Calculated properties

Calculations on LiTlO (space group Pmmn) with r2SCAN+rVV10 yield a main component V_zz of the EFG tensor at O of -1.85 ×10²¹ V/m², a (V_xx − V_yy)/V_zz at the O site of 0.44, an O NQCC (absolute value) of 1.15 MHz and a position of the highest-frequency peak in the oxygen NQR spectrum of 0.332 MHz. Calculations on EuNa2P4O12 (space group P4/nbm) with DFT-r2SCAN yield an electron occupation of the 5d subshell per europium atom of 0.8, a centroid of the occupied Eu 5d PDOS (E_VBM = 0) of -8.59 eV, an electron occupation of the 4f subshell per europium atom of 7.0, a centroid of the occupied Eu 4f PDOS (E_VBM = 0) of -0.08 eV, an electron occupation of the 3p subshell per phosphorus atom of 0.8 and a centroid of the occupied P 3p PDOS (E_VBM = 0) of -9.59 eV. Calculations on ZnRu3Y4 (space group P4/mmm) with DFT-r2SCAN yield a 450 nm reflectance of 42 %, a 550 nm reflectance of 52 %, a 633 nm reflectance of 54 % and a 650 nm reflectance of 54 %. With DFT-r2SCAN, we obtain for SrMg2PtSn (space group I4mm) an absorptive part of the interband relative permittivity at 3 eV of 9.0 and an absorptive part of the interband relative permittivity at 5 eV of 4.9. With DFT-r2SCAN, we obtain for Al4Rh3 (space group R-3m) a shear modulus of 74.0 GPa, an elastic modulus (E) of 194 GPa, a Poisson's ratio σ of 0.31, a mass per unit volume of 6.77 g/cm3, an incompressibility K of 173 GPa and a universal anisotropy factor A_U of 0.24. Calculations on FrK2HoP2O8 (space group P-3m1) with DFT-r2SCAN (remark: 4f levels left out) yield a convex hull distance ΔE_hull of 0.0 meV atom⁻¹, a mass per unit volume of 4.88 g/cm3 and a ΔH_f (incl. SOC) of -2.811 eV per atom. Calculations on PtMg2Ac (space group Cmcm) with DFT-r2SCAN yield a shortest Mg–Pt distance of 2.80 Å and a shortest Ac–Pt distance of 3.10 Å. Calculations on C12H19CuN5O2S (space group P-1) with DFT-HSE06 yield a maximum absolute site-projected moment within Cu spheres of 0.65 μ_B. Calculations on C2H6AlCl3Te (space group Pbcm) with DFT-HSE06 yield a calculated energy gap of 5.0 eV. With DFT-r2SCAN, we obtain for Cu4Sc3Ge2 (space group P-62m) an average Bader volume of Sc of 11.1 Å3, an average Bader volume of Cu of 15.8 Å3 and an average Bader volume of Ge of 22.9 Å3. Calculations on RhCeH (space group Cmc21) with DFT-r2SCAN yield an electron occupation of the 1s subshell per hydrogen atom of 1.1 and an occupied H 1s band centre relative to E_F of -5.70 eV. With DFT-r2SCAN, we obtain for Ir2TaZr (space group Amm2) a cell volume per atom of 17 A^3/atom.